Simulation summary

r2SCAN+U predicts that tetragonal Ba<sub>2</sub>CoSi<sub>2</sub>O<sub>7</sub> (T = 600 K) has a lattice thermal conductivity along the a axis within a single 100 nm grain of 1.4 W/(m K), a b-axis lattice thermal conductivity of a single 100 nm grain of 1.4 W/(m K) and a phonon thermal conductivity in the c direction inside one 100 nm grain of 1.1 W/(m K).
r2SCAN+rVV10 predicts that RhSF (P3m1) (at 600 K) has a lattice thermal conductivity along the a axis within a single 100 nm grain of 17 W/(m K), a b-axis lattice thermal conductivity of a single 100 nm grain of 17 W/(m K) and a phonon thermal conductivity in the c direction inside one 100 nm grain of 0.98 W/(m K).
r2SCAN+rVV10 gives Cs3Ba2USe6 (C2/m) (T/K = 300) a lattice thermal conductivity along the a axis within a single 100 nm grain of 0.87 W/(m K), a b-axis lattice thermal conductivity of a single 100 nm grain of 0.80 W/(m K) and a phonon thermal conductivity in the c direction inside one 100 nm grain of 0.66 W/(m K).
r2SCAN gives LiSrBO3 (P21/c) (at 300 K) a lattice thermal conductivity along the a axis within a single 100 nm grain of 1.9 W/(m K), a b-axis lattice thermal conductivity of a single 100 nm grain of 2.7 W/(m K) and a phonon thermal conductivity in the c direction inside one 100 nm grain of 2.1 W/(m K).
r2SCAN+U gives triclinic Lu<sub>2</sub>Co(SO<sub>4</sub>)<sub>2</sub>(TeO<sub>3</sub>)<sub>2</sub> (P-1, No. 2) (T = 300 K) a lattice thermal conductivity along the a axis within a single 100 nm grain of 2.2 W/(m K), a b-axis lattice thermal conductivity of a single 100 nm grain of 1.3 W/(m K) and a phonon thermal conductivity in the c direction inside one 100 nm grain of 1.5 W/(m K).
r2SCAN predicts that monoclinic Na<sub>5</sub>NpO<sub>6</sub> (C2/m, No. 12) (T = 300 K) has a lattice thermal conductivity along the a axis within a single 100 nm grain of 2.1 W/(m K), a b-axis lattice thermal conductivity of a single 100 nm grain of 1.9 W/(m K) and a phonon thermal conductivity in the c direction inside one 100 nm grain of 2.1 W/(m K).
r2SCAN predicts that perovskite sodium metaantimonate (T = 600 K) has a lattice thermal conductivity along the a axis within a single 100 nm grain of 3.5 W/(m K), a b-axis lattice thermal conductivity of a single 100 nm grain of 3.5 W/(m K) and a phonon thermal conductivity in the c direction inside one 100 nm grain of 3.7 W/(m K).
r2SCAN predicts that tetragonal Ca<sub>2</sub>NiN<sub>2</sub> (I4/mmm, No. 139) (T = 300 K) has a lattice thermal conductivity along the a axis within a single 100 nm grain of 8.2 W/(m K), a b-axis lattice thermal conductivity of a single 100 nm grain of 8.2 W/(m K) and a phonon thermal conductivity in the c direction inside one 100 nm grain of 13 W/(m K).
r2SCAN+rVV10 predicts that orthorhombic Sr<sub>2</sub>GaSbSe<sub>5</sub> (Cmc2<sub>1</sub>, No. 36) (T = 300 K) has a lattice thermal conductivity along the a axis within a single 100 nm grain of 1.6 W/(m K), a b-axis lattice thermal conductivity of a single 100 nm grain of 0.54 W/(m K) and a phonon thermal conductivity in the c direction inside one 100 nm grain of 0.67 W/(m K).
r2SCAN predicts that YSc2N3 (P-3m1) (at 300 K) has a lattice thermal conductivity along the a axis within a single 100 nm grain of 11 W/(m K), a b-axis lattice thermal conductivity of a single 100 nm grain of 11 W/(m K) and a phonon thermal conductivity in the c direction inside one 100 nm grain of 8.5 W/(m K).
r2SCAN gives tetragonal Ga<sub>2</sub>GeS (I-42d, No. 122) (T = 300 K) a lattice thermal conductivity along the a axis within a single 100 nm grain of 4.7 W/(m K), a b-axis lattice thermal conductivity of a single 100 nm grain of 4.7 W/(m K) and a phonon thermal conductivity in the c direction inside one 100 nm grain of 4.5 W/(m K).
r2SCAN+rVV10 gives rhombohedral Ba<sub>3</sub>YInS<sub>6</sub> (R-3c, No. 167) (T = 600 K) a lattice thermal conductivity along the a axis within a single 100 nm grain of 0.80 W/(m K), a b-axis lattice thermal conductivity of a single 100 nm grain of 0.80 W/(m K) and a phonon thermal conductivity in the c direction inside one 100 nm grain of 1.2 W/(m K).